With HSE06, we obtain for Co2HfSi2 (space group I4/mmm) (+1.5% biaxial strain in the (100) plane, other dimensions held) a theoretical electronic band gap of 0.00 eV.
Calculations on Ca3BBiO3 (space group P63/mmc) with r2SCAN+D4 yield a theoretical electronic band gap of 2.43 eV.
Calculations on SrCaLi (space group P4/nmm) with HSE06 yield a theoretical electronic band gap of 0.00 eV.
With HSE06, we obtain for Cu2PbTe3 (space group Imm2) (on the lattice of Cu2SnTe3) a theoretical electronic band gap of 0.00 eV.